Calculated properties

* Mg4LaGe3 in P4/mmm: PBEsol (remark: doubtful) elastic stiffness c33 93.28 GPa
* BaSrCaLaTe4 in P2/m: r2SCAN near-Fermi-level density of states (DOS, window half-width ≈ 0.2 eV) 0.342 states/eV per atom, polycrystalline shear modulus in the Voigt-Reuss-Hill approximation 23.16 GPa, Young's modulus (Voigt–Reuss–Hill average) 58.21 GPa, Poisson's ratio (Voigt–Reuss–Hill average) 0.257, v_L (polycrystal) 3.694 km/s, aggregate shear-wave velocity V_S 2.113 km/s
* Ni10HgAu in C2/m: r2SCAN (remark: doubtful) volume 12 Å³/atom
* FeZnSn2O6 in R3: AM05 calculated band gap E_g 0.0 eV
* Ba2Sr2TiGeS8 in Pm: ωB97X calculated band gap E_g 7.9 eV
* Cu2Ni3Sn2 in C2/m, +1.5% biaxial strain in the (001) plane: PBEsol near-Fermi-level density of states (DOS, window half-width ≈ 0.2 eV) 0.617 states/eV per atom, energy relative to the unstrained structure 3.157 meV per atom, mean biaxial stress (tension positive) 2.297 GPa
* ordered CsSrP0.5As0.5 in P4mm, biaxial ε_∥ = -0.75%, (001) plane: HSE06 out-of-plane strain normal to (001) 0.613 %
* Mn2Ag3Al in P4mm: PET-OMat-S (machine-learned potential) bulk modulus K 91 GPa
* ordered RuNi3Si1.5Ge0.5 in Pm, biaxial ε_∥ = -0.5%, (100) plane: r2SCAN cell parameter a 5.612 Å, lattice parameter b 3.594 Å, c-axis lattice parameter 6.920 Å, volumetric mass density 8.459 g cm⁻³, mean NN distance 2.295 Å, shortest Si nearest-neighbour distance 2.218 Å
* TaIr2Co in Ama2: PBEsol+DMFT largest screened d-shell local moment in the paramagnetic phase 0.247 μB, largest instantaneous d-shell moment m_inst 1.488 μB, effective mass enhancement 1.301
* ordered Hg0.5Mg0.5Se0.5Te0.5 in Pmn21: PBEsol E_f -0.6 eV per atom
* wurtzite cadmium selenide in P63mc, under +6.75% shear between [0001] and [11-20]: r2SCAN effective mass of electrons 0.10 m₀; vs experimental value: unstrained CdSe (P63mc): electron mass = 0.13 m_e (mean value)
* C9H11NS3 in P1: r²SCAN+D3(BJ) E_f -0.1 eV per atom
* Mn3Ge in Pm-3m, under +4.5% shear between [001] and [110]: mBEEF (remark: doubtful) energy relative to the unstrained structure 5.988 meV per atom, shear stress 4.017 GPa
* Li2HgSnS2Te2 in C2: r2SCAN total energy with respect to the Fmm2-ordered phase -9.824 meV per atom
* Zr3Ga4 in Immm: PBEsol volume 18 Å³/atom
* Fe3Ni in P2/m: rev-vdW-DF2 E_f 0.0 eV per atom
* AgSmSe2 in R-3m: r2SCAN largest local magnetic moment (spin contribution) 5.128 μB
* Ca2IrNi3P4 in P-4m2, P = 8 GPa: SG4 near-Fermi-level density of states (DOS, window half-width ≈ 0.2 eV) 0.525 states/eV per atom
* TaNbW6 in P4/mmm, +3% biaxial strain in the (001) plane: PET-MAD-S 1.6 (machine-learned potential) energy relative to the unstrained structure 31.82 meV per atom, mean biaxial stress (tension positive) 10.02 GPa
* FeGaAl in P42/mmc: r²SCAN+SOC (remark: not the ground state) calculated band gap E_g 0.0 eV
* ordered Ba0.5Sr0.5ZrO3 in R3m, P = 10 GPa: PBEsol (remark: doubtful: the cell's symmetry or starting geometry may have kept it from a lower structure) mean NN distance 2.204 Å, shortest Sr nearest-neighbour distance 2.859 Å, longest Sr bond length in the first coordination shell 2.859 Å
* C18H22As2O4 in P-1: rVV10 (remark: without LO-TO splitting) maximum zone-center phonon frequency (no LO-TO splitting) 3307 1/cm
* Pt2Sn5 in R-3m: r²SCAN+rVV10 near-Fermi-level density of states (DOS, window half-width ≈ 0.2 eV) 0.351 states/eV per atom